Formula  Symmetry  Case  Method  Remark  Result  lab value
Cd2ZnTe3  Cmc21, orthorhombic  -  hybrid DFT (HSE06)  -  crystal density 5.631 g/cm^3; mean NN distance 2.721 angstrom; cell length a 13.60 angstrom; unit-cell edge length b 7.855 angstrom; unit-cell parameter c 7.429 angstrom; average distance from Zn to its 4 nearest neighbors 2.666 angstrom  -
Si2GeSn  P1, triclinic  neutral Cu interstitial (Cu_i), supercell of 32 atoms  DFT (PBEsol)  -  calculated energy gap between occupied and unoccupied states 0.000 eV  -
BiLa4Mg4Sb3O2  Amm2, orthorhombic  -  DFT (PBEsol)  -  E_f -1.4 eV per atom  -
Pb3S2Br2  C2/m, monoclinic  -  sX-LDA  -  calculated band gap Eg 1.7 eV  -
RhCuLi2O4  P2/m, monoclinic  neutral Li-on-Rh antisite (Li_Rh), supercell of 32 atoms  DFT (r2SCAN)  -  average nearest-neighbor outward relaxation at the defect site 0.120 angstrom; maximum host-atom displacement 0.321 angstrom  -
ZnCaSrP2  Cmc21, orthorhombic  -  hybrid DFT (HSE06)  -  calculated lowest direct bandgap 1.878 eV  -
AuRhNb  I4mm, tetragonal  (100) face, t_film = 8.4 Å  DFT (PBEsol)  -  DOS near EF (about ±0.2 eV) 0.898 states/eV per atom  -
AgPd8Te2  C2/m, monoclinic  -  DFT (PBEsol)  -  volume 16 A^3/atom  -
Ca2RuIr3Si4  P-4m2  Y substituting for Ca, 1 in 8  DFT-LDA  -  DOS near EF (about ±0.4 eV) 0.467 states/eV per atom  -
GaPtLa2  P21/m, monoclinic  (010) face, t_film = 8.6 Å  r²SCAN+SOC  -  DOS near EF (about ±0.2 eV) 0.985 states/eV per atom  -
Al4RhY2Ge2  I4/mmm, tetragonal  (100) face, t_film = 8.3 Å  HISS  -  calculated band gap Eg 0.0 eV  -
Y3C2  P-3m1, trigonal  (11-20) face, t_film = 7.2 Å  DFT (PBEsol)  -  E_surf 1.5 J/m^2  -
Ti3FeIr2  P4/mmm  -  PBEsol+DMFT  -  largest screened d-shell local moment in the paramagnetic phase 0.268 μ_B; max. instantaneous d moment 1.711 μ_B; ratio of the quasiparticle effective mass to the band mass 1.191  -
Sn2Au2CuAg  C2/m, monoclinic  -  DFT (r2SCAN)  -  DOS near EF (about ±0.4 eV) 0.306 states/eV per atom  -
ZnNb3  Pm-3n, cubic  neutral Nb monovacancy (V_Nb), 32-atom supercell, Zn-rich conditions  DFT (r2SCAN)  -  defect formation enthalpy ΔHf 1.9 eV  -
GaCu7Si2  I4/mmm, tetragonal  substitutional Pb on the Ga site (Pb_Ga), 1 out of 5  r²SCAN+SOC  doubtful: it includes the strain energy of another functional's geometry  substitution energy 1.0 eV  -
Y3CBi  P4/mbm  -  DFT (PBEsol)  -  volume 23 A^3/atom  -
Mo4Ta5Hf  P4/mmm, tetragonal  -  hybrid DFT (HSE06)  -  DOS near EF (about ±0.2 eV) 0.757 states/eV per atom  -
SbTe  P-3m1, trigonal  substitutional P on the Sb site (P_Sb) (site 2 of 3), 1 out of 24  SCAN0  doubtful  calculated max. energy gap near EF 0.479 eV; calculated energy gap between occupied and unoccupied states 0.479 eV  -
Mn  Cmcm, orthorhombic  -  BEEF-vdW  -  calculated band gap Eg 0.0 eV  Mn (β, P4132): band gap 0 eV (metallic, no gap)
LaCrF6  Fm-3m  -  HSE03  -  calculated max. energy gap near EF 5.464 eV; calculated energy gap between occupied and unoccupied states 5.464 eV; largest local magnetic moment (spin contribution) 2.581 μ_B  -
InTlSb4  P6/mmm, hexagonal  neutral Sb-on-Tl antisite (Sb_Tl), vs. pure elements, 36 atoms/cell  MS2  doubtful: it includes the strain energy of another functional's geometry  defect formation enthalpy ΔHf 0.9 eV  -
CuAgGeSe3  Cc, monoclinic  (010) face, t_film = 18.1 Å  PET-MAD-S 1.6 (machine-learned potential)  -  E_surf 0.3 J/m^2  -
HfAl  -  (110) film, about 12 Å thick  DFT (PBEsol)  -  cell length a 4.275 angstrom; unit-cell edge length b 5.633 angstrom; mean NN distance 2.719 angstrom; distance between the outermost atomic planes 10.77 angstrom  -
Al4PAsSb2  R3m, rhombohedral  neutral Al-on-Sb antisite (Al_Sb) (site 2 of 2), supercell of 32 atoms  DFT (PBEsol)  -  calculated energy gap between occupied and unoccupied states 0.000 eV  -
YNi4ZnSn2  R-3m  (11-20) surface, 8.4 Å film  DFT (r2SCAN)  -  calculated band gap Eg 0.0 eV  -
WVAsP  Pmn21, orthorhombic  (010) face, t_film = 5.7 Å  hybrid DFT (HSE06)  -  DOS near EF (about ±0.2 eV) 0.465 states/eV per atom  -
NiPd4Fe4  I4/mmm, tetragonal  -  DFT (PBEsol)  without LO-TO splitting  highest-frequency Γ mode without LO–TO splitting 245 1/cm  -
TaNb2WP4  Pmm2  neutral Nb vacancy (site 1 of 2), 32-atom cell  DFT (PBEsol)  doubtful: the average over energy may be far from the value at the Fermi level itself, and can even change the other way  DOS near EF (about ±0.4 eV) 0.341 states/eV per atom  -
WSe3O12  C2, monoclinic  -  DFT (r2SCAN)  -  crystal density 6.556 g/cm^3; mean NN distance 1.804 angstrom; cell length a 9.650 angstrom; unit-cell edge length b 7.947 angstrom; unit-cell parameter c 4.592 angstrom; β (conventional cell) 118.2 °  -
PuB12  Fm-3m, cubic  (001) face, t_film = 7.4 Å  DFT (PBEsol)  -  E_surf 4.1 J/m^2  -
ZrTiV4N2  Imma  -  DFT (r2SCAN)  -  average distance from Zr to its 5 nearest neighbors 2.215 angstrom  -